Computed values

Q: What does r2SCAN+rVV10 give for glassy Al2O3–HfO2–SiO2–La2O3 (32.7 mol% Al2O3, 42.2 mol% HfO2, 21.8 mol% SiO2, 3.4 mol% La2O3) (remark: a learned potential made the glass)?
A: The density is 5.433 g/cm³, the Young's modulus is 131 GPa, the mean coordination of the cations is 5.20, the mean bond length is 1.958 Å and the formation energy is -3.36 eV/atom.

Task: estimate the r2SCAN+rVV10 result for glassy Ge30Te19Se51 (at.%) (remark: a learned potential made the glass).
Answer: density 4.474 g/cm³, Young's modulus 14.9 GPa, mean coordination 2.61, mean bond length 2.452 Å and formation energy -0.132 eV/atom

Q: What does r2SCAN+rVV10 give for glassy Al0.87Sr0.13O1.03N0.27 (remark: a learned potential made the glass)?
A: The density is 3.307 g/cm³, the Young's modulus is 137 GPa, the mean coordination of the cations is 4.60, the mean bond length is 1.982 Å and the formation energy is -2.80 eV/atom.

Q: What does r2SCAN+rVV10 give for glassy In2O3-SnO2-ZnO (molar ratio 23.5:43.2:33.3) (remark: a learned potential made the glass)?
A: The density is 6.527 g/cm³, the Young's modulus is 111 GPa, the mean coordination of the cations is 5.36, the mean bond length is 2.085 Å and the formation energy is -1.72 eV/atom.

Q: What does r2SCAN+rVV10 give for glassy Ge19As15S66 (at.%) (remark: a learned potential made the glass)?
A: The density is 2.760 g/cm³, the Young's modulus is 12.9 GPa, the mean coordination is 2.53, the mean bond length is 2.244 Å and the formation energy is -0.197 eV/atom.

Q: What does DFT (r2SCAN) give for melt-quenched amorphous Co68Ni13P19 (at.%) (remark: a learned potential made the glass)?
A: The density is 8.146 g/cm³, the mean coordination is 11.9, the mean bond length is 2.480 Å and the formation energy is -0.109 eV/atom.

Task: estimate the r2SCAN+rVV10 result for glassy HfO2-TiO2 (molar ratio 88:12) (remark: a learned potential made the glass).
Answer: density 8.941 g/cm³, Young's modulus 153 GPa, mean coordination of the cations 6.37, mean bond length 2.092 Å and formation energy -3.69 eV/atom

Task: estimate the r2SCAN+rVV10 result for glassy SiO2–P2O5–La2O3–CaO (66.7 mol% SiO2, 13.9 mol% P2O5, 7.3 mol% La2O3, 12.1 mol% CaO) (remark: a learned potential made the glass).
Answer: density 2.946 g/cm³, Young's modulus 60.2 GPa, mean coordination of the cations 4.53, mean bond length 1.859 Å and formation energy -2.96 eV/atom

Q: What does r2SCAN+rVV10 give for glassy HfO2–SiO2 (59 mol% HfO2, 41 mol% SiO2) (remark: a learned potential made the glass)?
A: The density is 6.307 g/cm³, the Young's modulus is 104 GPa, the mean coordination of the cations is 5.30, the mean bond length is 1.953 Å and the formation energy is -3.36 eV/atom.

Q: What does r2SCAN+rVV10 give for glassy Si0.52Ca0.48O0.87N0.43 (remark: a learned potential made the glass)?
A: The density is 2.871 g/cm³, the Young's modulus is 92.7 GPa, the mean coordination of the cations is 4.94, the mean bond length is 2.106 Å and the formation energy is -2.56 eV/atom.

Task: estimate the r2SCAN+rVV10 result for amorphous Si79P11Li10 oxide (remark: a learned potential made the glass).
Answer: density 2.255 g/cm³, Young's modulus 65.5 GPa, mean coordination of the cations 4.01, mean bond length 1.647 Å and formation energy -2.85 eV/atom

Task: estimate the r2SCAN+rVV10 result for amorphous In71Ga23Sn6 oxide (remark: a learned potential made the glass).
Answer: density 6.583 g/cm³, Young's modulus 111 GPa, mean coordination of the cations 5.41, mean bond length 2.102 Å and formation energy -1.83 eV/atom

Task: estimate the r2SCAN+rVV10 result for glassy HfO2–Nb2O5 (80.2 mol% HfO2, 19.8 mol% Nb2O5) (remark: a learned potential made the glass).
Answer: density 7.605 g/cm³, Young's modulus 121 GPa, mean coordination of the cations 6.20, mean bond length 2.067 Å and formation energy -3.40 eV/atom

Q: What does r2SCAN+rVV10 give for glassy Al2O3–TiO2 (69.5 mol% Al2O3, 30.5 mol% TiO2) (remark: a learned potential made the glass)?
A: The density is 3.379 g/cm³, the Young's modulus is 155 GPa, the mean coordination of the cations is 4.79, the mean bond length is 1.837 Å and the formation energy is -3.24 eV/atom.

Q: What does a learned potential give for glassy Al2O3–Ta2O5–SiO2 (39.1 mol% Al2O3, 34.8 mol% Ta2O5, 26.1 mol% SiO2)?
A: The density is 4.764 g/cm³, the number density is 70.89 atoms/nm³ and the mean coordination of the cations is 4.705.

Q: What does DFT (r2SCAN) give for melt-quenched amorphous Fe62Zr19Ni14B5 (at.%) (remark: a learned potential made the glass)?
A: The density is 7.481 g/cm³, the mean coordination is 12.2, the mean bond length is 2.668 Å and the formation energy is 0.00939 eV/atom.